Task: estimate the RPBE result for 2-atom gold cluster on the (0001) surface of cobalt (not reacted with the substrate) (remark: the same calculation in r2SCAN+rVV10 missed its lab check).
Answer: energy of the heaped or upright form less the flat-lying form 1.10 eV

Q: What does HSE06 on r²SCAN geometries give for an O atom (bonded to 3 In and 1 Zn; 3.31 Å from the defect) at interstitial H (charge -1; as H on metal; nearest metals Zn at 1.8 Å, Zn at 1.9 Å, In at 2.1 Å, Zn at 2.9 Å and Zn at 3.0 Å) in amorphous In-Zn oxide (In:Zn = 1:3) (remark: such values missed their lab check; a learned potential made the glass; usually not the lowest form at this charge; the sign means little, as η is near 1)?
A: The ¹⁷O QCC (C_Q) is -1.57 MHz.

Q: What does HSE06 on r²SCAN geometries give for an O atom (bonded to 2 In and 1 Ga; to 1 In and 2 Ga without the defect; 2.09 Å from the defect) at interstitial H (charge -1; as a hydroxyl; nearest metals Ga at 2.4 Å, In at 2.6 Å, In at 2.7 Å, Ga at 2.8 Å and Ga at 2.9 Å) in amorphous In-Ga-O with In:Ga = 1:1 (remark: such values missed their lab check; a learned potential made the glass; the structure isn't a minimum in HSE06; metals trap two of the electrons, and in HSE06 such forms are almost never as stable as charge +1; includes a lasting rearrangement of the glass)?
A: The ¹⁷O QCC (C_Q) is 5.84 MHz.

Task: estimate the GGA-PBEsol result for 3-atom tin cluster on the (111) surface of copper (not reacted with the substrate) (remark: the same calculation in r2SCAN+rVV10 missed its lab check).
Answer: energy of the heaped or upright form less the flat-lying form 1.38 eV

Q: What does B2GP-PLYP-D3(BJ)//ωB97X-D3(BJ) give for gaseous AsH2Ph (name: phenylarsine) (remark: not checked against measurements)?
A: The IP_vert is 9.23 eV and the IE_ad is 8.41 eV.

Q: What does ωB97X-D3(BJ) give for gaseous GaEtCl⁺ (singlet, cation of: chloro(ethyl)gallium)?
A: The distance from central Ga to ligand C is 1.929 Å, the gallium–chlorine distance is 2.039 Å and the ∠C–Ga–Cl is 179 deg.

Q: What does r²SCAN give for an O atom (bonded to 2 In and 2 Zn; 3.79 Å from the defect) at an O vacancy (charge +2; the missing O was bonded to 1 Ga and 2 Zn; nearest metals Zn at 2.4 Å, Ga at 2.5 Å, Zn at 2.7 Å, Zn at 3.0 Å and Zn at 3.4 Å) in amorphous phase of In-Ga-Zn-O with 5:1:3 cation stoichiometry (remark: not checked against measurements; a learned potential made the glass; includes a lasting rearrangement of the glass; without the cell's charged background, about 0.2 eV higher per unit of positive charge; with the core hole its sign may differ)?
A: The ΔEB(O 1s, initial state) with respect to the pristine-film O average is -0.17 eV and the change in the atom's initial-state O 1s binding energy on introducing the defect is 0.03 eV.

Task: estimate the ωB97M(2) with measured sublimation enthalpies and rev-vdW-DF2's formation energy of the solid result for the reaction Ti(N(CH3)2)3Cp(g) + 3 Al(CH3)3(g) → Al3Ti(s) + 3 CH3NCH2(g) + 7 C2H4(g) + 7/2 H2(g) (remark: the same calculation in ωB97M-V missed its lab check).
Answer: change in enthalpy on reaction, ΔH, at 298 K 8.47 eV

Task: estimate the HSE06 ΔSCF on r²SCAN+rVV10 geometries result for a surface F atom (bonded to Si, and to Al of the adsorbate; level with the adsorbate-free surface's top heavy atom) beside reacted AlCl3 (split into AlCl2F (with F from the slab, on F) and Cl (on Si)) on Si(100)-(2×1):F with F–Si–Si–F dimers (at a coverage of 0.85/nm²) (remark: its lab check passed, but had no case like this; other products may be lower).
Answer: binding energy Eb of the fluorine 1s level with respect to the vacuum level of the surface without adsorbates (calibrated to one measured line) 693.16 eV

Q: What does HSE06 give for interstitial O in β-Ga2O3 (space group C2/m) (charge +1, spin 1/2, about C1 symmetry, nucleus: Ga with 4 O at 1.79 to 2.05 Å, 2.39 Å from the atom with the most spin) (remark: the isotropic part lacks core polarization)?
A: The principal value of A(⁶⁹Ga) closest to zero is -4.56 MHz, the intermediate-magnitude principal value of the ⁶⁹Ga hyperfine tensor is -7.28 MHz and the principal value of A(⁶⁹Ga) with the greatest magnitude is -8.11 MHz.

Task: estimate the LDA result for wurtzite AlN with Zn on 4.17% of the cation sites and Ta on 2.08% of the cation sites (stress-free, one quasi-random Al45Zn2TaN48 cell) (remark: the same calculation in r2SCAN+rVV10 missed its lab check).
Answer: high-frequency dielectric constant perpendicular to the c axis 4.64 and ion-clamped dielectric constant parallel to c 4.90

Q: What does B2GP-PLYP-D3(BJ)//ωB97X-D3(BJ) give for the gas-phase dissociation Al(iPr)Cl2 → Al(iPr)Cl + Cl (remark: not checked against measurements)?
A: The energy required to break the bond at T = 0 K is 5.00 eV.

Task: estimate the ωB97M-V//ωB97X-D3(BJ) result for gas-phase negative ion formation via e⁻ + PbOF₂ → PbF₂⁻ + O (remark: not checked against measurements).
Answer: minimum energy thermochemically required for the reaction at 0 K -0.83 eV

Task: estimate the LAK result for YNiGa₂ (space group #63) (relaxed using the r2SCAN functional, a the shortest axis and b the longest).
Answer: areal ballistic conductance for transport normal to the (111) plane 0.485 ×10¹⁵ S/m²

Task: estimate the HSE06 ΔSCF on r²SCAN geometries result for a pair made of substitutional N on the O site and substitutional Zn on the Sn site in rutile SnO₂ (space group #136) (charge +3, atom: O with 1 N at 1.28 Å and 2 Sn at 2.35 to 2.40 Å, 1.3 Å from the defect) (remark: such values missed their lab check).
Answer: O 1s core-level shift relative to the perfect crystal 3.96 eV

Q: What does r²SCAN+rVV10 give for zinc- and silicon-codoped wurtzite GaN, with 8.33% and 8.33% of cation sites occupied, respectively ((0001)-oriented film at -2% biaxial strain, single Ga₄₀Zn₄Si₄N₄₈ special quasirandom structure, monodomain) (remark: not checked against measurements)?
A: The 33 component of the piezoelectric stress tensor e is 0.52 C/m², the 31 component of the piezoelectric stress tensor e is -0.65 C/m², the 15 component of the piezoelectric stress tensor e is -0.41 C/m² and the e31,f is -0.78 C/m².